formula & space group & system & theory & remark & result \\
\hline
OH-terminated α-cristobalite SiO$_{2}$(101) bearing 4.9 single Si–OH groups per square nanometer & - & Ti atom (in C9H17N2O3Ti; bonded to 2 N and C, and to O of the surface) of the adsorbed product of the step O-Ti(C5H5)(NMe2)2* + O3 → O-Ti(NMe2)2(C5H5O3)* (earlier: TiCp(NMe2)3 binds at O-H and loses NMe2 as HNMe2), adsorption density 0.61 nm⁻² & HSE06 ΔSCF on r²SCAN+rVV10 geometries & not checked against measurements; the product may have lower forms; less sure for a transition metal in a compound & core-level Ti 2p3/2 binding-energy shift (relative to Ti bonded to 3 N and 5 C in gaseous TiCp(NMe2)3) 1.21 eV \\
adsorbate-free Pd(111) surface & - & ordered monolayer of the amine C10H6F17N (R-NH2 → RNH2*, R = 1H,1H,2H,2H-perfluorodecyl), molecules packed at 3.81 per nm², 1 to a cell & optB88-vdW on rev-vdW-DF2 geometries & this kind of calculation missed its lab check; r2SCAN+rVV10's magnetism here may be an artefact; such changes were mostly too negative; noisy by about 0.05 eV & overlayer-induced change in work function ΔW -1.65 eV \\
Ti$_{2}$CN & I4$_{1}$/amd & O bound to the C vacancy, O coordinated to 6 Ti, one N atom shifted from its own site onto the C sublattice & RPBE on rescaled r²SCAN geometries & not checked against measurements; the lowest interstitial has a host atom off its site, which may take a high barrier to reach; in the undisturbed crystal it would dissolve less, bind to vacancies much more strongly and perhaps move faster; the lone vacancy reconstructs, with one N atom moved from its own site to a site of C & binding energy E$_{b}$ between the vacancy and the O interstitial (zero-point vibrations omitted, positive if binding is favourable) 4.82 eV; zero-point-corrected vacancy binding energy E$_{bind}$ of interstitial O (ZPE from r2SCAN, positive when binding is favorable) 4.82 eV \\
bare (-111) surface of monoclinic ZrO$_{2}$ & - & Cl atom (bonded to Al, and to Zr of the surface; one of 2 alike) of intact adsorbed AlCl3, adsorption density 0.75 nm⁻² & PBEsol ΔSCF on r²SCAN+rVV10 geometries & its lab check passed, but had no case like this; at best metastable, as a reacted form is lower & Cl 2p3/2 core ionization energy (relative to the vacuum level of the surface with no adsorbate, calibrated using one experimental peak) 204.36 eV \\
hydroxylated α-Al$_{2}$O$_{3}$(0001) surface with 15.3 bridging OH groups per nm² & - & band of the antisymmetric Hf-O stretch of O bonded to two Al and Hf (mixed with the skeletal bend at Al bonded to six O; the higher in wavenumber of 2 such; one mode per cell) at the reacting site after the step O-H* + (O)2HfCl2* → (O)3HfCl* + HCl (earlier: HfCl4 binds at O-H and loses Cl as HCl, then the grafted group loses Cl as HCl to another O-H), lateral cell size 1.4 nm² & PBEsol & such values missed their lab check in r2SCAN+rVV10; the product may have lower forms; less sure, as it couples to atoms that were held & ν̃_harm 776 cm⁻¹ \\
amorphous oxide of Ga and Zn in the atomic ratio 5:1 & - & O atom (bonded to 4 Ga; to 3 Ga without the defect; 3.62 Å from the defect) at an O vacancy with two H 2.7 and 4.2 Å away (charge +2; as one H on metal and a hydroxyl; the missing O was bonded to 3 Ga; the metals nearest to the vacant site are Ga at 2.0 Å, Ga at 2.1 Å, Ga at 2.4 Å, Ga at 2.8 Å and Ga at 3.4 Å) & LAK on r²SCAN geometries & such values missed their lab check; a learned potential made the glass & ¹⁷O QCC (C_Q) 2.19 MHz \\
OOH on CH$_{2}$CHCH$_{2}$-precovered Ru(0001) (2.9 CH$_{2}$CHCH$_{2}$/nm²) & - & simulation cell of 1.02 nm² in the surface plane & rev-vdW-DF2 & an adsorbed state may be short-lived & net Bader charge of the adsorbate -0.62 e; work function change upon adsorption, ΔΦ -0.16 eV; upper end of the adsorbate's harmonic vibrational spectrum 3600 cm⁻¹ \\
clean (100) surface of TiN & - & one impact of a neutral 25 eV Ar atom, 0° off normal, aimed 0.1 Å from the center of the most open top-layer hollow, initial line of flight 1.40 and 1.58 Å from two top N atoms, T$_{sub}$ = 0 K, depth w.r.t. the uppermost host atom (+ below, − above) & r²SCAN molecular dynamics & one trajectory, not a mean & E$_{kin}$,slab(t = 1.2 fs) 0.00 eV; E$_{kin}$,slab(t = 7.1 fs) 0.00 eV; E$_{kin}$,slab(t = 13 fs) 0.00 eV; E$_{kin}$,slab(t = 19 fs) 0.05 eV; E$_{kin}$,slab(t = 25.5 fs) 0.89 eV; E$_{kin}$,slab(t = 32.4 fs) 4.68 eV \\